{"formula": "B4 Bi2 Cu5 O14", "sg": "P-1", "xc": "HSE06", "high-frequency relative permittivity": 3.74, "refractive index (RI)": 1.93, "Δn": 0.176, "below-gap reflectance": 0.101, "electronic polarisability [Å³ per formula unit]": 34.0}
{"formula": "orthorhombic TbCrO3", "xc": "HSE06", "high-frequency relative permittivity": 4.65, "refractive index (RI)": 2.16, "Δn": 0.033, "below-gap reflectance": 0.134, "electronic polarisability [Å³ per formula unit]": 7.21}